We ran r2SCAN on intermetallic CaSc2Ni3 (P4/mmm) and found that its E_form is -0.30 eV per atom.

When Rb3Mo2Cl9 (rubidium molybdenum chloride) (P63/mmc) is calculated with r2SCAN+U+rVV10, the E_form is -1.77 eV per atom.

We ran r2SCAN+rVV10 on Pu3ICl7 (P3m1) and found that its E_form is -2.25 eV per atom.

We ran r2SCAN+rVV10 on La4Sb2O (P21/m) and found that its E_form is -1.72 eV per atom.

We ran r2SCAN+rVV10 on CoNbSe4 (cobalt niobium selenide) (Pmn21) and found that its E_form is -0.68 eV per atom.

When W2Ga5 (P4/mbm) is calculated with r2SCAN, the E_form is 0.04 eV per atom.

When intermetallic Ti4Co5Ga (P4/mmm) is calculated with r2SCAN, the E_form is -0.40 eV per atom.

When AgAu2GeTe4 (I-42m) is calculated with r2SCAN+rVV10, the E_form is -0.01 eV per atom.

We ran r2SCAN+rVV10 on MnSnSe4 (manganese tin selenide) (P2/m) and found that its E_form is -0.52 eV per atom.

We ran r2SCAN on Rh2AlSi2 (rhodium aluminum silicide) (P-3m1) and found that its E_form is -0.73 eV per atom.

We ran r2SCAN on intermetallic CuGaAl6 (P4/mmm) and found that its E_form is 0.01 eV per atom.

When C4H4N2O10V4Zn (Cmcm) is calculated with r2SCAN+rVV10, the E_form is -1.48 eV per atom.

We ran r2SCAN on Fe9Se8 (iron selenide) (P4mm) and found that its E_form is -0.35 eV per atom.

We ran r2SCAN+rVV10 on C10H11NO3S (P-1) and found that its E_form is -0.24 eV per atom.

We ran r2SCAN on intermetallic Zr3Ag (Pm-3n) and found that its E_form is -0.01 eV per atom.

When Ir5AuZn6 (Immm) is calculated with r2SCAN, the E_form is -0.20 eV per atom.

When Rb11O5I (C2/m) is calculated with r2SCAN+rVV10, the E_form is -1.12 eV per atom.

When DyRuAsO (P4/nmm) is calculated with r2SCAN, the E_form is -2.09 eV per atom.

When HgMnPoO6 (P312) is calculated with r2SCAN, the E_form is -1.02 eV per atom.

When LiCu5Br6 (P3m1) is calculated with r2SCAN+rVV10, the E_form is -0.53 eV per atom.

When SrRhIrGa2 (I-4m2) is calculated with r2SCAN, the E_form is -0.71 eV per atom.

We ran r2SCAN on BaTc2O8 (barium technetium oxide) (C2/m) and found that its E_form is -1.98 eV per atom.

When CePd2Al3 (P6/mmm) is calculated with r2SCAN, the E_form is -0.86 eV per atom.

When C21H10BrClMnNO4 (P-1) is calculated with r2SCAN+rVV10, the E_form is -0.18 eV per atom.